Computed values

Compound & Space group & Case & Functional & Calculated bandgap energy [eV] & measured \\
\hline
AlInB2Sb4 & P-4m2 & 1 + 1 superlattice & RPBE & 0.00 & - \\
PdPtGeSi & Pm & 1 + 1 superlattice & r²SCAN+D3(BJ) & 0.00 & - \\
TiWSe$_4$ & P-6m2, no. 187 & - & rev-vdW-DF2 & 0.00 & - \\
GaBiSb$_2$Se$_6$ & P1, no. 1 & superlattice with a 1 + 1 repeat & HSE06@PBE & 1.75 & - \\
Ge$_2$STe & Cm, no. 8 & - & GW (G0W0@PBE) & 0.54 & - \\
WSe2 & - & sheet, two layers, turned 180°, Se over Se & HSE06@PBE & 1.99 & - \\
In3GaTe2S2 & P3m1 & - & HSE06@PBE & 1.03 & - \\
Rb2SnCdI6 & P4/m & - & mBJ & 1.56 & - \\
α-magnesium antimonide & - & - & PBE & 0.20 & band gap = 0.82 eV (0 K) \\
In$_2$TeSe & - & atomically thin sheet & optB88-vdW & 1.17 & - \\
Hg$_2$PbGeO$_6$ & R-3, no. 148 & superlattice with a 1 + 1 repeat & PBE & 0.00 & - \\
CuAgAl$_2$Se$_4$ & I-4, no. 82 & superlattice with a 1 + 1 repeat & LDA & 0.73 & - \\